We ran HSE06 on Bi2Sr3BaS in I4mm, No. 107 and found that its formation energy is -1.39 eV atom⁻¹.

We ran r²SCAN on Ag4Y4Se3STe4 in Cm, No. 8 and found that its formation energy is -1.28 eV atom⁻¹.

We ran GGA-PBEsol on Cu3VZr2 in R-3m, No. 166 and found that its formation energy is -0.05 eV atom⁻¹.

When RuY3Ba in Pmma, No. 51 is calculated with GGA-PBEsol, the formation energy is -0.16 eV atom⁻¹.

We ran GGA-PBEsol on MoNb3CN2 in Immm, No. 71 and found that its formation energy is -0.88 eV atom⁻¹.

We ran GGA-PBEsol on Zr2Pt3Si4 in Cmce and found that its formation energy is -0.95 eV atom⁻¹.

When Al2K2Se3S in P1, No. 1 is calculated with PET-OMat-S (machine-learned potential), the formation energy is -1.19 eV atom⁻¹.

We ran r²SCAN on TlRuF6 in R-3m, No. 166 and found that its formation energy is -2.08 eV atom⁻¹.

We ran r²SCAN on NiScP in Pnma, No. 62 and found that its formation energy is -1.28 eV atom⁻¹.

When MnK2H6 in Fm-3m, No. 225 is calculated with RPA@r2SCAN (remark: doubtful: it includes the strain energy of another functional's geometry), the formation energy is -0.15 eV atom⁻¹.

When K2RbBr3 in P1, No. 1 is calculated with PET-OMAD-S+D3(BJ) (machine-learned potential), the formation energy is -1.96 eV atom⁻¹.

When BiAs2SbSe2Te4 in Pm, No. 6 is calculated with MACE-MPA-0 (machine-learned potential) (remark: doubtful: it includes the strain energy of another functional's geometry), the formation energy is -0.10 eV atom⁻¹.

When La4B2O5 in C2/m, No. 12 is calculated with GGA-PBEsol, the formation energy is -2.47 eV atom⁻¹.

We ran HSE06 on NbW2AlN4 in P3m1 (remark: doubtful: it includes the strain energy of another functional's geometry) and found that its formation energy is -0.49 eV atom⁻¹.

We ran rVV10 on Ir2NbYSb2 in Pmn21, No. 31 (remark: doubtful: it includes the strain energy of another functional's geometry) and found that its formation energy is -0.66 eV atom⁻¹.

We ran HSE06 on BaSr3Cu2 in C2/m (remark: doubtful: it includes the strain energy of another functional's geometry) and found that its formation energy is -0.04 eV atom⁻¹.

When In3Pd2Mg2 in C2/m, No. 12 is calculated with GGA-PBEsol, the formation energy is -0.44 eV atom⁻¹.

We ran r²SCAN on Co3TaTi2 in P4/mmm, No. 123 and found that its formation energy is -0.21 eV atom⁻¹.

When Pd2S3 in Pmmn, No. 59 is calculated with r2SCAN+D3(BJ), the formation energy is -0.37 eV atom⁻¹.

We ran r²SCAN on SrAu3Si2 in C2/m and found that its formation energy is -0.43 eV atom⁻¹.

When Ba3CaRu2O9 in P63/mmc is calculated with HSE06 (remark: not the ground state; doubtful: it includes the strain energy of another functional's geometry), the formation energy is -2.13 eV atom⁻¹.

We ran GGA-PBEsol on Al4CuCoRu2 in P4mm, No. 99 and found that its formation energy is -0.54 eV atom⁻¹.

When Ag2BeSiTe4 in I-4, No. 82 is calculated with HSE06, the formation energy is -0.26 eV atom⁻¹.

When RuHf2Si2 in C2/m, No. 12 is calculated with r²SCAN, the formation energy is -0.91 eV atom⁻¹.

When germanium nitride in I-43d, No. 220 is calculated with WC (remark: doubtful: it includes the strain energy of another functional's geometry), the formation energy is -0.06 eV atom⁻¹. Experiment gives Ge3N4 (phase not stated) a formation enthalpy of -65.3 kJ/mol (298 K).

We ran GGA-PBEsol on Ba2Si3 in Cmcm and found that its formation energy is -0.46 eV atom⁻¹.

We ran MACE-MPA-0 (machine-learned potential) on an atomically thin sheet of Sn3TeSeS4 and found that its formation energy is -0.33 eV atom⁻¹.

When TaNb3C4 in Pm-3m is calculated with LDA (remark: doubtful: it includes the strain energy of another functional's geometry), the formation energy is -0.64 eV atom⁻¹.

We ran WC on MgCaSr10Ba12 in C2/m, No. 12 (remark: doubtful: it includes the strain energy of another functional's geometry) and found that its formation energy is 0.08 eV atom⁻¹.

When AlV4Se8 in F-43m, No. 216 is calculated with PET-OMat-S (machine-learned potential), the formation energy is -0.77 eV atom⁻¹.

When Mo8Ta3 in C2/m, No. 12 is calculated with rev-vdW-DF2 (remark: doubtful: it includes the strain energy of another functional's geometry), the formation energy is -0.14 eV atom⁻¹.

When Bi2AuTe in R-3m, No. 166 is calculated with SOGGA (remark: doubtful: it relaxed to a cell whose proportions differ from the given one's by over 8%), the formation energy is -0.08 eV atom⁻¹.